## La2GaAl4Si (Amm2, orthorhombic)
MS0 results
energy of formation: -0.49 eV per atom

## Ti10Zn8InGa (I4/mmm)
PET-MAD-S 1.6 (machine-learned potential) results
energy of formation: -0.26 eV per atom

## C21H12OSe2 (P2/c, monoclinic)
r2SCAN+D3(BJ) results
energy of formation: 0.01 eV per atom

## PbGe2Br6 (C2/m, monoclinic)
DFT (r2SCAN) results
energy of formation: -0.81 eV per atom

## Ga5NAs3Sb (R3m, rhombohedral)
WC results
remark: doubtful: it includes the strain energy of another functional's geometry
energy of formation: -0.14 eV per atom

## Cs2KInH4 (Cm)
DFT (r2SCAN) results
energy of formation: -0.23 eV per atom

## Rb4BeAsP (R3m)
DFT (r2SCAN) results
energy of formation: -0.51 eV per atom

## Mn4AlC2As (P-6m2, hexagonal), spins ferromagnetic
rVV10 results
remark: doubtful: it includes the strain energy of another functional's geometry
energy of formation: -0.07 eV per atom